At the DD-PBE0 on HSE06 geometries level, La on Hf's site next to interstitial Cu in monoclinic HfO2 (space group P21/c) (charge +1, spin 1/2, about C1 symmetry, nucleus: Hf with 7 O at 2.05 to 2.23 Å and 1 Cu at 2.56 Å, 2.56 Å from the atom with the most spin) (remark: hardly checked against measurements for such a metal; the isotropic part lacks core polarization) shows an isotropic ¹⁷⁷Hf hyperfine coupling a of -5.51 MHz and an axial ¹⁷⁷Hf hyperfine coupling b (A∥ = a + 2b) of -0.28 MHz.